* AuGaSSe (space group P3m1, #156): r2SCAN+D3(BJ) (remark: without LO-TO splitting) highest zone-center phonon frequency 304 cm⁻¹
* CuInSn6 (space group R-3, #148): DFT (r2SCAN) (remark: doubtful: it relaxed to a cell whose proportions differ from the given one's by over 8%; without LO-TO splitting) highest zone-center phonon frequency 189 cm⁻¹